First-principles data

formula & symmetry & system & method & remark & substitutional energy [eV] \\
\hline
BBaCuLaO$_{5}$ & P4bm & point defect In$_{Cu}$, 1 in every 4 substituted & vdW-DF-cx & doubtful: it includes the strain energy of another functional's geometry & -0.92 \\
CdI2-type MgBr2 & P-3m1 & Te substituting for Br, under -0.5% of biaxial strain in the (0001) plane, 1 in 18 & PBE+D3(BJ) & - & 3.34 \\
AgNa$_{3}$O & R-3m & point defect Cu$_{Ag}$, 1 in every 7 substituted & PBEsol & - & 0.79 \\
Ca$_{4}$GeN$_{4}$ & P2$_{1}$/c & point defect Pb$_{Ge}$, 1 in every 4 substituted & LDA & doubtful: it includes the strain energy of another functional's geometry & 3.24 \\
B2 ScAl & Pm-3m & Au substituting for Al, 1 in 16 & r2SCAN+SOC & doubtful: it includes the strain energy of another functional's geometry & -0.52 \\
NiAs-type PtSn & - & point defect Ni$_{Pt}$, 1 in every 16 substituted & SevenNet-0 (machine-learned potential) & - & 0.61 \\
C$_{2}$SiTi & P3m1 & point defect P$_{C}$ (site 2 of 6), 1 in every 24 substituted & r²SCAN & - & 1.44 \\
Cu$_{7}$InO$_{4}$ & C2/m & point defect N$_{O}$ (3-fold site), 1 in every 8 substituted & PBEsol & - & 2.53 \\